Computed values

We ran r²SCAN+rVV10 on the CuCd₂GaTe₄(102) surface [No. 121] and found that its E_vac − E_VBM is 5.03 eV.
We ran HSEsol on CsMg₄P₃ [No. 123] and found that its calculated energy band gap is 1.95 eV.